Computed values

According to hybrid DFT (HSE06), a pair made of substitutional F on the O site and substitutional Y on the Hf site (F_{O}–Y_{Hf}) in HfO2 (Pca21, orthorhombic) (charge -1, spin 1/2, on the O site with 3 Hf at a mean 2.10 Å, about C1 symmetry, nucleus: O with 3 Hf at 2.05 to 2.17 Å and 1 Y at 2.91 Å, 2.17 Å from the atom with the most spin) (remark: this charge is never the stable one; the electron may be partly the host's own) has a smallest-magnitude principal value of the ¹⁷O hyperfine tensor of -7.09 MHz, a ¹⁷O HFC principal value Aii (second largest in magnitude) of -7.36 MHz, a largest-magnitude principal value of the ¹⁷O hyperfine tensor of -24.1 MHz and a core spin-polarisation contribution to A_iso(¹⁷O) of 3.97 MHz. According to hybrid DFT (HSE06), substitutional vanadium on the Zr site in monoclinic ZrO2 (P21/c, monoclinic) (charge -1, spin 1, about C1 symmetry, nucleus: O with 1 V at 2.13 Å and 3 Zr at 2.13 to 2.24 Å, 2.13 Å from the atom with the most spin) has a smallest-magnitude principal value of the ¹⁷O hyperfine tensor of -0.62 MHz, a ¹⁷O HFC principal value Aii (second largest in magnitude) of 1.93 MHz, a largest-magnitude principal value of the ¹⁷O hyperfine tensor of 4.43 MHz and a core spin-polarisation contribution to A_iso(¹⁷O) of -0.17 MHz.